When the reaction H2* + Br* → HBr* + H* on Mo5Si3(110) is calculated with non-spin-polarized r2SCAN+rVV10//rev-vdW-DF2 (remark: the same calculation in rev-vdW-DF2 missed its lab check; these minima needn't be the lowest), the forward activation energy from the local minimum immediately preceding the transition state is 0.808 eV and the reverse activation barrier from the local minimum immediately after the transition state is 0.468 eV.
When the reaction CH3CH2CH2* → CH3CHCH2* + H* on C54-TiSi2(131) is calculated with non-spin-polarized r2SCAN+rVV10//rev-vdW-DF2 (remark: the same calculation in rev-vdW-DF2 missed its lab check; these minima needn't be the lowest), the forward activation energy from the local minimum immediately preceding the transition state is 0.389 eV and the reverse activation barrier from the local minimum immediately after the transition state is 0.152 eV.